gallium nitride (space group F-43m) by DFT (r2SCAN) (remark: a coarse k-mesh leaves it low) -> clamped-ion permittivity 5.5 [experiment: electronic permittivity = 5.35 (zinc blende, single crystal, 300 K)]